crystal	system	functional	remark	energy cost of splitting off one atom as an isolated adatom [eV]
a 6-atom Cu cluster on bare Si(100), with buckled dimers (p(2×2))	lowest form found, unreacted with the surface	rev-vdW-DF2	the same calculation in r2SCAN+rVV10 missed its lab check; an atom lies within the surface; rests on an intact structure that is metastable against reacting with the surface	0.79
a 4-atom Ru cluster on α-cristobalite SiO2(101) with 4.9 NH2 per nm²	lowest form found, unreacted with the surface	rev-vdW-DF2	the same calculation in r2SCAN+rVV10 missed its lab check; may include a change of the surface itself; an atom lies within the surface; includes the cost of raising sunken adatoms to the surface; rests on an intact structure that is metastable against reacting with the surface; the surface is metastable, as it has a lower form; the flat form isn't level	2.83
Ir5 cluster adsorbed on the bare TiN(111) surface with Ti termination	minimum-energy configuration found, non-reacted with the surface	RPBE	the same calculation in r2SCAN+rVV10 missed its lab check; a larger cell may hold a lower, longer shape; the program warned about an electronic state; the slab's magnetism may be an artefact	0.03